Compound; Method; Remark; Result
amorphous B50Si50 at 2.318 g/cm³; r²SCAN+rVV10; "a learned potential made the glass; this method failed its lab check; its conductivities tend to be low"; κAF(600 K) 0.839 W/m-K
amorphous Sb29Se71; r²SCAN+rVV10; "a learned potential made the glass; this method failed its lab check; its conductivities tend to be low"; "κAF(100 K) 0.138 W/m-K; κAF(150 K) 0.146 W/m-K; κAF(200 K) 0.149 W/m-K; κAF(250 K) 0.151 W/m-K; κAF(400 K) 0.152 W/m-K; κAF(500 K) 0.153 W/m-K"
melt-quenched amorphous Se0.48As0.35In0.17; r²SCAN+rVV10; "a learned potential made the glass; this method failed its lab check; its conductivities tend to be low"; κAF(600 K) 0.170 W/m-K
melt-quenched amorphous hafnium aluminum oxynitride (Hf0.85Al0.15O1.573N0.235); r²SCAN+rVV10; "a learned potential made the glass; this method failed its lab check; its conductivities tend to be low"; κAF(600 K) 0.964 W/m-K
melt-quenched amorphous hafnium aluminum oxynitride (Hf0.93Al0.07O0.786N0.786); r²SCAN+rVV10; "a learned potential made the glass; this method failed its lab check; its conductivities tend to be low"; κAF(600 K) 0.957 W/m-K
melt-quenched amorphous Si0.77Y0.23Ox; r²SCAN+rVV10; "a learned potential made the glass; this method failed its lab check; its conductivities tend to be low"; "κAF(100 K) 0.387 W/m-K; κAF(150 K) 0.522 W/m-K; κAF(200 K) 0.616 W/m-K; κAF(250 K) 0.683 W/m-K; κAF(400 K) 0.806 W/m-K; κAF(500 K) 0.851 W/m-K"
amorphous Hf58La23Ta19 oxide; r²SCAN+rVV10; "a learned potential made the glass; this method failed its lab check; its conductivities tend to be low"; κAF(600 K) 0.898 W/m-K
melt-quenched amorphous S0.5Te0.26Sb0.24; r²SCAN+rVV10; "a learned potential made the glass; this method failed its lab check; its conductivities tend to be low"; κAF(600 K) 0.175 W/m-K
melt-quenched amorphous As0.35Se0.32Ge0.23In0.1; r²SCAN+rVV10; "a learned potential made the glass; this method failed its lab check; its conductivities tend to be low"; κAF(600 K) 0.188 W/m-K
melt-quenched amorphous La0.59Al0.31Hf0.1O1.55; r²SCAN+rVV10; "a learned potential made the glass; this method failed its lab check; its conductivities tend to be low"; κAF(600 K) 0.816 W/m-K
melt-quenched amorphous Zn0.59Si0.21W0.2O1.61; r²SCAN+rVV10; "a learned potential made the glass; this method failed its lab check; its conductivities tend to be low"; "κAF(100 K) 0.362 W/m-K; κAF(150 K) 0.457 W/m-K; κAF(200 K) 0.516 W/m-K; κAF(250 K) 0.557 W/m-K; κAF(400 K) 0.626 W/m-K; κAF(500 K) 0.649 W/m-K"
melt-quenched amorphous Se0.49As0.28Ga0.12Ge0.11; r²SCAN+rVV10; "a learned potential made the glass; this method failed its lab check; its conductivities tend to be low"; κAF(600 K) 0.183 W/m-K
amorphous Ge50Ga20S30; r²SCAN+rVV10; "a learned potential made the glass; this method failed its lab check; its conductivities tend to be low"; "κAF(100 K) 0.271 W/m-K; κAF(150 K) 0.308 W/m-K; κAF(200 K) 0.325 W/m-K; κAF(250 K) 0.333 W/m-K; κAF(400 K) 0.344 W/m-K; κAF(500 K) 0.346 W/m-K"
melt-quenched amorphous Se0.52As0.39Ge0.09; r²SCAN+rVV10; "a learned potential made the glass; this method failed its lab check; its conductivities tend to be low"; κAF(600 K) 0.150 W/m-K
amorphous Si83Li17 oxide; r²SCAN+rVV10; "a learned potential made the glass; this method failed its lab check; its conductivities tend to be low"; "κAF(100 K) 0.449 W/m-K; κAF(150 K) 0.637 W/m-K; κAF(200 K) 0.769 W/m-K; κAF(250 K) 0.865 W/m-K; κAF(400 K) 1.03 W/m-K; κAF(500 K) 1.10 W/m-K"
melt-quenched amorphous zinc indium oxide (In/(Zn+In) = 0.41); r²SCAN+rVV10; "a learned potential made the glass; this method failed its lab check; its conductivities tend to be low"; κAF(600 K) 0.856 W/m-K